First-principles data

KLi4TaO5 in P-1
functional: DFT (PBE)
calculated bandgap: 4.91 eV

Hf3TiS8 in P-3m1, sheet, 1 layer
functional: hybrid DFT (HSE06)
calculated lowest direct band-gap energy E_dir: 1.513 eV

Cr₂SSeTe₄V, neutral Te on the Cr site (6-fold site) in a sheet, 27-atom supercell, referenced to the pure elements
functional: MACE-MPA-0 (machine-learned potential)
remark: not the ground state
formation energy: 1.52 eV

Ga2AlNP2, (010) film, about 7 Å thick (on the ordered crystal's own axes)
functional: PBE+D3(BJ)
valence band maximum below the vacuum level: 5.53 eV

NbP₂ in C2/m
functional: MS2
remark: doubtful: it includes the strain energy of another functional's geometry
heat of formation: -0.72 eV/atom

HfN₃Ti₂ in Immm
functional: DFT (PBE)
remark: doubtful: it includes the strain energy of another functional's geometry
heat of formation: -1.76 eV/atom

AlGaS₃ in C2/m, (001) facet, slab thickness = 13.5 Å
functional: DFT (PBEsol)
surface energy γ: 0.70 J m⁻²

N₂NbTa in P6̄m2
functional: r²SCAN+SOC
heat of formation: -1.33 eV/atom

wolframite-type ScTaO4 in P2/c, neutral Ta-on-Sc antisite, 24-atom cell
functional: r²SCAN+D3(BJ)-ATM
net spin magnetic moment per cell: 2 μB
highest spin magnetic moment among all atomic sites: 0.551 μB

Mo₃Se₄Te₄W in P3m1, Sb atom occupying a Te lattice site (site 2 of 4), 1 of 12 replaced
functional: rVV10
remark: doubtful
net spin magnetic moment per cell: 0.484 μB
highest spin magnetic moment among all atomic sites: 0.057 μB

rock salt SbY, (001) facet, slab thickness = 18.6 Å
functional: revPBE
workfunction: 4.03 eV

Co₄NbTi in F4̄3m, Mo atom occupying a Nb lattice site, 1 of 4 replaced
functional: DFT (PBE)
cell parameter a: 6.667 Å
mean dopant-site bond length (CN = 16): 2.775 Å
per-atom volume change ΔV/V0: -0.657 %

Na4MoWO8 in F-43m
functional: HSE06@PBE
calculated bandgap: 6.30 eV

Li₈SSe₃ in Pm3̄m
functional: DFT (PBEsol)
mean electronic dielectric constant ε∞: 4.317
static refractive index n(0) averaged over directions: 2.078
refractive index difference ne − no: 0.000

Cd₂SSe in Cm, neutral S vacancy defect (site 1 of 3), 36 atoms per supercell
functional: DFT (r2SCAN)
calculated largest energy gap near the Fermi level: 1.604 eV
calculated gap between the highest occupied and lowest unoccupied levels: 1.604 eV

alpha-Ga₄GeO₈ in C2/m, neutral O vacancy defect (next to 2 Ga and 1 Ge), 26-atom supercell, referenced to the pure elements
functional: DFT (PBEsol)
remark: doubtful: it includes the strain energy of another functional's geometry
formation energy: 4.46 eV

C40 NbSi2 in P6422, (0001) surface, 13.2 Å film
functional: RPBE
workfunction: 3.93 eV
experimental value: NbSi2 (P6222): work function 4.34 eV

OSZr in P2₁3, (001) facet, slab thickness = 8.6 Å
functional: DFT (PBE)
mean distance to the closest neighbouring atom: 2.172 Å
film thickness measured between the outermost atomic centers: 7.054 Å
minimum atomic pair distance r_min: 1.910 Å

GeO₂Sn in Cm
functional: DFT (PBEsol)
mass density: 6.039 g/cm3
mean distance to the closest neighbouring atom: 2.114 Å
average bond length from Ge to its 4 closest atoms: 2.084 Å

MoNbS₈W₂ in P6̄m2, As atom occupying a S lattice site (site 1 of 4), 1 of 24 replaced
functional: MACE-MPA-0 (machine-learned potential)
remark: doubtful: it includes the strain energy of another functional's geometry
ΔE_sub: 1.47 eV

w-BN in P63mc, (10-10) surface, 11.0 Å film
functional: DFT (PBE)
remark: doubtful: it includes the strain energy of another functional's geometry
surface energy γ: 2.03 J m⁻²

GeI₂ in R3̄m
functional: DFT (LDA)
Hill-averaged shear modulus GH: 10.11 GPa
polycrystalline Young's modulus (Hill): 25.92 GPa
elastic modulus C11: 45.61 GPa
elastic modulus C12: 13.81 GPa
elastic modulus C13: 10.07 GPa
elastic modulus C33: 26.32 GPa

perovskite O₃TiY in Pnma, (100) facet, slab thickness = 8.6 Å
functional: DFT (PBE)
surface energy γ: 1.10 J m⁻²

CdMgTe₄Zn₂ in Cm
functional: DFT (PBEsol)
polycrystalline transverse sound velocity: 1.809 km s⁻¹
Debye temperature from elastic constants: 192.7 K